Calculated properties

Formula	Space group	System	Method	Remark	Result
cubic O3Y2	Ia-3, no. 206	N(O), lowest-energy configuration for each charge state	DD-r2SCAN	not checked against measurements	relaxation volume (charge +2, Fermi level at the valence band top) 5.1 Å³; relaxation volume (charge +2, Fermi level at the conduction band bottom) 14.4 Å³
HfZrO4	Pc	interstitial As, an ordered alloy, in the lowest form on its migration path	PBEsol	a rival form or path lies close; not checked against measurements	relaxation volume (charge -1, Fermi level at the valence band top) 22.1 Å³; relaxation volume (charge -1, Fermi level at the conduction band bottom) 19.9 Å³
zinc-blende GaP	-	H(i), lowest-energy state along the hop path	PBEsol	not checked against measurements	relaxation volume (charge -1, Fermi level at the valence band top) 1.2 Å³; relaxation volume (charge -1, Fermi level at the conduction band bottom) 4.6 Å³
monoclinic O2Zr	P21/c, no. 14	nearest-neighbor V(Zr)–H(i) pair, lowest-energy configuration for each charge state	DD-r2SCAN	not checked against measurements	relaxation volume (charge -3, Fermi level at the valence band top) 8.1 Å³; relaxation volume (charge -3, Fermi level at the conduction band bottom) 7.1 Å³; slope of the formation energy with tensile biaxial strain in the (001) plane (charge -3, Fermi level at the valence band top) -167 meV/%; slope of the formation energy with tensile strain under uniaxial stress along [100] (charge -3, Fermi level at the valence band top) -156 meV/%